(112)-oriented Ag2Au2In surface (space group C2/c, #15) / DFT-r2SCAN / surface energy: 0.8 J/m²
Ba2ZnMoO6 (space group R-3m, #166) / r2SCAN+U / net moment: 0.0 μB per atom